DFT results

hexagonal CuSe, [0001] axis strained by +2.4%, remaining dimensions unchanged by DFT (PBEsol) -> average nearest-neighbor distance 2.361 Å, minimum distance from Cu to its nearest neighbors 2.291 Å, maximum first-shell bond length around copper 2.486 Å
WTaSe₄ (P3̄m1), with the lattice vectors of WTaS₄ by rVV10 -> average nearest-neighbor distance 2.561 Å, average of the 3 shortest interatomic distances from the Se site 2.561 Å
Fe₂Co₃Pt₃ (P4̄m2), [001] axis strained by +2.4%, remaining dimensions unchanged by DFT (PBE) -> average nearest-neighbor distance 2.629 Å, minimum distance from Co to its nearest neighbors 2.622 Å, maximum first-shell bond length around cobalt 2.731 Å
TaMoN₂ (P3m1), [0001] axis strained by +1%, remaining dimensions unchanged by DFT (r2SCAN) -> average nearest-neighbor distance 2.193 Å, minimum distance from Mo to its nearest neighbors 2.148 Å, maximum first-shell bond length around molybdenum 2.253 Å
SnPb3S2Se2, sheet by DFT (PBE) -> average nearest-neighbor distance 2.739 Å, vertical distance between the top and bottom atoms 2.841 Å, a-axis lattice constant 4.416 Å, unit-cell parameter b 8.570 Å, average of the 3 shortest interatomic distances from the Pb site 2.889 Å
Sr₂Bi₂O₄BrCl (Amm2), under biaxial strain of -2.25% in the (001) plane, other dimensions fixed by DFT (PBE) -> average nearest-neighbor distance 2.482 Å, minimum distance from Sr to its nearest neighbors 2.473 Å, maximum first-shell bond length around strontium 2.479 Å
Rb₂HgCrF₆ (Fm3̄m) by DFT (PBE) -> average nearest-neighbor distance 2.259 Å
CoNi₃Si₈ (Cmmm), under +4.5% shear between [100] and [001] by DFT (PBEsol) -> average nearest-neighbor distance 2.301 Å, minimum distance from Si to its nearest neighbors 2.288 Å, maximum first-shell bond length around silicon 2.717 Å
CaAl2ZrO6 (P4/mmm), on the lattice of PbAl2ZrO6 by DFT (PBEsol) -> average nearest-neighbor distance 1.993 Å, average of the 12 shortest interatomic distances from the Ca site 2.729 Å
Ga₄P₂AsSb (Pm), with the lattice vectors of In₄P₂AsSb by DFT (PBE) -> average nearest-neighbor distance 2.600 Å, average of the 4 shortest interatomic distances from the Ga site 2.682 Å
CdZn₅S₃Se₃ (P3m1), under +1.5% shear between [11̄00] and [112̄0] by DFT (PBE) -> average nearest-neighbor distance 2.416 Å, minimum distance from Zn to its nearest neighbors 2.346 Å, maximum first-shell bond length around zinc 2.480 Å
In₇P₅As₂ (R3m), [0001] axis strained by +2.4%, remaining dimensions unchanged by DFT (PBEsol) -> average nearest-neighbor distance 2.585 Å, minimum distance from P to its nearest neighbors 2.576 Å, maximum first-shell bond length around phosphorus 2.585 Å
V₃Mo₂N₅ (R3̄m), with the lattice vectors of Ti₃Mo₂N₅ by DFT (PBEsol) -> average nearest-neighbor distance 2.093 Å, average of the 6 shortest interatomic distances from the V site 2.079 Å
NaLiSe₂ (P3m1), with the lattice vectors of NaLiS₂ by DFT (PBEsol) -> average nearest-neighbor distance 2.575 Å, mean first-shell distance at the Se site 2.433 Å
BiGaN₂ (P3m1), with the lattice vectors of InGaN₂ by DFT (PBEsol) -> average nearest-neighbor distance 1.960 Å, average of the 4 shortest interatomic distances from the Bi site 2.235 Å
RhPtPb₄ (I422), under +6.75% shear between [001] and [110] by DFT (PBE) -> average nearest-neighbor distance 2.926 Å, minimum distance from Pb to its nearest neighbors 2.906 Å, maximum first-shell bond length around lead 3.825 Å
SnSeTe, free-standing 2D crystal by DFT (r2SCAN) -> average nearest-neighbor distance 2.816 Å, vertical distance between the top and bottom atoms 3.322 Å, a-axis lattice constant 3.985 Å, average of the 6 shortest interatomic distances from the Sn site 2.839 Å
FeCoB (Ima2), under biaxial strain of +3% in the (001) plane, other dimensions fixed by DFT (PBEsol) -> average nearest-neighbor distance 2.139 Å, minimum distance from B to its nearest neighbors 2.130 Å, maximum first-shell bond length around boron 2.185 Å
Heusler LiAg2In (Fm-3m), +2% uniaxial strain along [111], other dimensions held by DFT (r2SCAN) -> average nearest-neighbor distance 2.848 Å, minimum distance from Li to its nearest neighbors 2.845 Å, maximum first-shell bond length around lithium 2.923 Å
Mo₃Al₈ (C2/m), [010] axis strained by -3%, remaining dimensions unchanged by DFT (r2SCAN) -> average nearest-neighbor distance 2.585 Å, minimum distance from Mo to its nearest neighbors 2.509 Å, maximum first-shell bond length around molybdenum 2.990 Å
Sr₂RuO₄ (Fmmm), with the lattice vectors of Ca₂RuO₄ by DFT (PBEsol) (remark: doubtful: the cell's symmetry or starting geometry may have kept it from a lower structure) -> average nearest-neighbor distance 2.045 Å, average of the 7 shortest interatomic distances from the Sr site 2.577 Å
TiVCo₂Si₂ (Pmc2₁), [001] axis strained by +2.4%, remaining dimensions unchanged by DFT (PBE) -> average nearest-neighbor distance 2.371 Å, minimum distance from Co to its nearest neighbors 2.252 Å, maximum first-shell bond length around cobalt 2.870 Å
FeCo₂Pt (Pmm2), [010] axis strained by +2.4%, remaining dimensions unchanged by DFT (PBEsol) -> average nearest-neighbor distance 2.516 Å, minimum distance from Fe to its nearest neighbors 2.484 Å, maximum first-shell bond length around iron 2.633 Å
LuYO₃ (P3m1), [112̄0] axis strained by +1%, remaining dimensions unchanged by DFT (PBEsol) -> average nearest-neighbor distance 2.235 Å, minimum distance from Lu to its nearest neighbors 2.151 Å
PbSrHf₂O₆ (Pmm2), under +0.75% shear between [010] and [100] by DFT (PBE) -> average nearest-neighbor distance 2.166 Å, minimum distance from Pb to its nearest neighbors 2.537 Å, maximum first-shell bond length around lead 2.571 Å
CuSi₄ (Ccce), with the lattice vectors of AuSi₄ by DFT (PBEsol) -> average nearest-neighbor distance 2.475 Å, average of the 8 shortest interatomic distances from the Cu site 2.504 Å
ZrAsBr, free-standing 2D crystal, +2.4% in-plane uniaxial strain perpendicular to the shortest lattice vector by DFT (LDA) -> average nearest-neighbor distance 2.657 Å, vertical distance between the top and bottom atoms 3.188 Å, minimum distance from Zr to its nearest neighbors 2.573 Å, maximum first-shell bond length around zirconium 2.859 Å, transverse in-plane strain ε_trans -0.452 %
Pd2GeSi (Pmc21), +0.75% shear strain between [001] and [010] by DFT (PBE) -> average nearest-neighbor distance 2.482 Å, minimum distance from Ge to its nearest neighbors 2.514 Å, maximum first-shell bond length around germanium 2.897 Å
Bi2Sb (C2/m), +2% uniaxial strain along [001], other dimensions held by DFT (PBEsol) -> average nearest-neighbor distance 3.012 Å, minimum distance from Sb to its nearest neighbors 2.957 Å, maximum first-shell bond length around antimony 3.394 Å
Sc2GeTe4 (R3m), +4.5% shear strain between [1-100] and [0001] by rev-vdW-DF2 -> average nearest-neighbor distance 2.841 Å, minimum distance from Ge to its nearest neighbors 2.783 Å, maximum first-shell bond length around germanium 2.790 Å
Cr₃MoN₂ (Imm2), with the lattice vectors of Ti₃MoN₂ by DFT (LDA) (remark: doubtful) -> average nearest-neighbor distance 1.970 Å, average of the 3 shortest interatomic distances from the Cr site 2.057 Å
SnTiO₃ (Pm3̄m), with the lattice vectors of SnZrO₃ by DFT (PBEsol) -> average nearest-neighbor distance 2.235 Å, average of the 6 shortest interatomic distances from the Ti site 2.064 Å